DFT results

CsKBi2O4 (space group C2) by r2SCAN with spin–orbit coupling → spin splitting of the valence band 0.00 meV, spin-splitting coefficient α_VB 0.06 eV Å, spin-splitting energy ΔE (CB) 45 meV
RbPaBi2 (space group R-3m) by r2SCAN with spin–orbit coupling → spin splitting of the valence band 0.00 meV, spin-splitting coefficient α_VB 0.00 eV Å, spin-splitting energy ΔE (CB) 0.00 meV, conduction-band spin-splitting coefficient α 0.00 eV Å
RbNaCdCl4 (space group P2_1/m) by r2SCAN with spin–orbit coupling → spin splitting of the valence band 0.00 meV, spin-splitting coefficient α_VB 0.00 eV Å, spin-splitting energy ΔE (CB) 0.00 meV, conduction-band spin-splitting coefficient α 0.00 eV Å
C22H28MgN2O10 (space group P-1) by r2SCAN with spin–orbit coupling → spin splitting of the valence band 0.00 meV, spin-splitting coefficient α_VB 0.00 eV Å, spin-splitting energy ΔE (CB) 0.00 meV, conduction-band spin-splitting coefficient α 0.00 eV Å
Cs2SbCl7 (space group Fm-3m) by r2SCAN with spin–orbit coupling → spin splitting of the valence band 0.00 meV, spin-splitting coefficient α_VB 0.00 eV Å, spin-splitting energy ΔE (CB) 0.00 meV, conduction-band spin-splitting coefficient α 0.00 eV Å
Ba3SrSb2O9 (space group P-3m1) by r2SCAN with spin–orbit coupling → spin splitting of the valence band 0.00 meV, spin-splitting coefficient α_VB 0.00 eV Å, spin-splitting energy ΔE (CB) 0.00 meV, conduction-band spin-splitting coefficient α 0.00 eV Å
Al2SeS2 (space group C2/m) by r2SCAN with spin–orbit coupling → spin splitting of the valence band 0.00 meV, spin-splitting coefficient α_VB 0.00 eV Å, spin-splitting energy ΔE (CB) 0.00 meV, conduction-band spin-splitting coefficient α 0.00 eV Å
C22H36N6NiO2S4 (space group P-1) by r2SCAN with spin–orbit coupling → spin splitting of the valence band 0.00 meV, spin-splitting coefficient α_VB 0.00 eV Å, spin-splitting energy ΔE (CB) 0.00 meV, conduction-band spin-splitting coefficient α 0.00 eV Å